Mg₂HgZnTe₄ (P3m1), (112̄0)-oriented surface, 6.7 Å film by HSEsol → ionization energy 6.00 eV
Al₂GeTe (I4̄2d), (110)-oriented surface, 19.0 Å film by SCAN → ionization energy 5.00 eV
MgBe₂Te₃ (Cc), (010)-oriented surface, 18.9 Å film by HSE06 → ionization energy 5.76 eV
CsVCl6 (C2/m), (010) surface, 13.8 Å film by r2SCAN → ionization energy 7.40 eV
PdSeO3 (C2/m), sheet, 1 layer by optB86b-vdW → ionization energy 4.90 eV
MgHgS₂ (Cm), (010)-oriented surface, 10.3 Å film by PBEsol+D3 → ionization energy 6.04 eV
NaBH₃ (P1̄), (110)-oriented surface, 11.2 Å film by HISS → ionization energy 6.20 eV
HgGeSe (Pmn2₁), (100)-oriented surface, 9.7 Å film by HLE17 → ionization energy 5.80 eV
Mg₂CdHgSe₄ (Cm), (010)-oriented surface, 8.6 Å film by PBEsol → ionization energy 5.94 eV
SbTeBr (P3m1), sheet, 2 layers by N12 (remark: doubtful) → ionization energy 6.12 eV
InAlNSb (P3m1), (112̄0)-oriented surface, 7.8 Å film by r2SCAN+D3(BJ) → ionization energy 4.80 eV
Bi₂S₂Se (R3̄m), 2D form, 2 layers by LDA → ionization energy 6.10 eV
MgZn₂S₃ (Imm2), (010)-oriented surface, 11.6 Å film by r2SCAN → ionization energy 6.72 eV
LaCrSe₃ (Pnma), (010)-oriented surface, 5.9 Å film by HSE06 → ionization energy 5.67 eV
BiGaSnTe (R3m), 2D form, 1 layer by r2SCAN+D3(BJ) (remark: doubtful) → ionization energy 4.21 eV
Sc₂InN₃ (Cmcm), (001)-oriented surface, 9.1 Å film by r2SCAN → ionization energy 4.24 eV
PtNi₂Ag₃O₆ (C2/m), (010)-oriented surface, 9.0 Å film by HSE06 → ionization energy 6.00 eV
Mg₂Cd₃STe₄ (Imm2), (100)-oriented surface, 6.7 Å film by PBEsol → ionization energy 5.58 eV
K2NaSbO4 (I-4), (100) surface, 12.2 Å film by HSE06 → ionization energy 7.18 eV
scheelite-type RbReO₄, (001)-oriented surface, 9.7 Å film by HSE06 → ionization energy 8.70 eV
BaH₄O₂Br₂ (C2/c), (001)-oriented surface, 3.8 Å film by PBEsol → ionization energy 6.10 eV
VCoNi₂Si₅ (Imm2), (010)-oriented surface, 3.8 Å film by LDA → ionization energy 4.73 eV
ZnHfN₂ (P3m1), (112̄0)-oriented surface, 4.8 Å film by r2SCAN+rVV10 → ionization energy 4.41 eV
In₅P₄Sb (Imm2), (100)-oriented surface, 8.5 Å film by sX-LDA → ionization energy 5.49 eV
BiNbO₄ (Cmc2₁), (110)-oriented surface, 7.6 Å film by HLE17 → ionization energy 8.35 eV
Sr₄PbSe₅ (I4/m), (100)-oriented surface, 14.7 Å film by r2SCAN+rVV10 → ionization energy 4.44 eV
Mg₆S₅Se (C2/m), (010)-oriented surface, 11.1 Å film by SCAN+rVV10 → ionization energy 5.27 eV
RbCl2F (Cm), (010) surface, 11.5 Å film by GAM → ionization energy 6.09 eV
K2CdSbH (P21/m), (100) surface, 21.2 Å film by PBEsol → ionization energy 2.05 eV
laurionite-type BaHOCl, (010)-oriented surface, 11.9 Å film by vdW-DF-cx → ionization energy 5.45 eV
Bi₂Te₂Se (P2₁/m), (001)-oriented surface, 11.9 Å film by r2SCAN → ionization energy 4.35 eV
PtTe2 (C2/m), sheet, 1 layer by LDA → ionization energy 4.98 eV